DFT results

formula, symmetry, case, functional, remark, "common logarithm of the equilibrium pair formation constant at 100 °C (pairs over the product of unbound solutes, each normalised per host atom, at infinite dilution)", "common logarithm of the equilibrium pair formation constant at 400 °C (pairs over the product of unbound solutes, each normalised per host atom, at infinite dilution)"
Ru, P6_3/mmc, "defect pair formed by two off-centre F-on-Ru substitutionals, periodic simulation cell of 96 sites", DFT (r2SCAN), "not checked against measurements; may include binding to the vacancy beside F; the two sharing one site, which wasn't tried, may be lower; only an order of magnitude, with no vibrational entropy", 20.5, 11.4
Cu, Fm-3m, "Ta_Cu–P_Cu defect pair, periodic simulation cell of 108 sites", PBEsol on rescaled r²SCAN geometries, "not checked against measurements; only an order of magnitude, with no vibrational entropy", 5.1, 3.3
Mo, Im-3m, "N-P pair (interstitial N and P on Mo's site), 108-site supercell", PBEsol on rescaled r²SCAN geometries, "not checked against measurements; the interaction reaches far, so further shells and periodic images may matter; only an order of magnitude, with no vibrational entropy", 9.4, 5.3